At the DFT-HSE06 level, a C dangling bond (backed by three Si) with added NH2 near the interface of SiO2 on the polar faces of 4H-SiC (0.9 Å into the 4H-SiC from interface 2, the C face, (000-1), of 4H-SiC against SiO2) (remark: one site in one model; one charge is only metastable; a lower structure may be missing; this method missed its lab check) shows a +2/+1 trap level above the valence band edge of 4H-SiC of -0.35 eV.